Computed values

AM05 run on AcCsTeSe in R3m finished: enthalpy of formation = -1.59 eV atom⁻¹
PBEsol run on Ti3Mo3RhCu in R3 finished: enthalpy of formation = -0.21 eV atom⁻¹
r2SCAN+SOC run on Mo3Ge in P4/mmm finished: enthalpy of formation = 0.13 eV atom⁻¹; vs measured: Mo3Ge (Pm-3n): formation enthalpy -21 kJ/mol, or -0.0544 eV/atom
r²SCAN run on Au7Pd in Fm-3m finished: enthalpy of formation = -0.05 eV atom⁻¹
r²SCAN run on Y4Ge2N in I4/mmm finished: enthalpy of formation = -1.17 eV atom⁻¹
PET-MAD-S 1.6 (machine-learned potential) run on Zn4Au in I4/mmm finished: enthalpy of formation = -0.11 eV atom⁻¹
r2SCAN+D3(BJ) run on SnW3S6Se2 in P3m1 finished: enthalpy of formation = -0.65 eV atom⁻¹
r2SCAN+D3(BJ)-ATM run on CaSr3S3O in Amm2 finished: enthalpy of formation = -2.56 eV atom⁻¹
r²SCAN run on MgCu5 in P-62m finished: enthalpy of formation = -0.01 eV atom⁻¹
HSE06 run on VW3C4 in P-6m2 (remark: doubtful: it includes the strain energy of another functional's geometry) finished: enthalpy of formation = -0.19 eV atom⁻¹
PET-MAD-S 1.6 (machine-learned potential) run on Ga3In2N4Sb in R3m finished: enthalpy of formation = -0.13 eV atom⁻¹
BLYP+D3(BJ)-ATM run on Sr2PtH4 in I4/mmm finished: enthalpy of formation = -0.76 eV atom⁻¹